DFT results

| Formula | Case | Theory | Remark | Result |
|---|---|---|---|---|
| subsurface interstitial P under the Rh(100) surface | 1.7 P atoms/nm², most stable site 2.15 to 4.3 Å deep | rev-vdW-DF2 | a host atom moved far off its site | height of the phosphorus atom over the uppermost atoms of the pristine surface -2.66 Å; P–Rh NN distance 2.14 Å; q_Bader(P) 0.35 e |
| P in place of one Si atom in the top plane of the Si/Ti-terminated TiSi(210) surface | axes b < c < a | rev-vdW-DF2 | - | height of the phosphorus atom over the uppermost atoms of the pristine surface -0.10 Å; off-center displacement of P 0.10 Å; P–Si NN distance 2.39 Å; P–Ti NN distance 2.49 Å; q_Bader(P) -1.42 e; maximal displacement magnitude among host atoms 0.05 Å |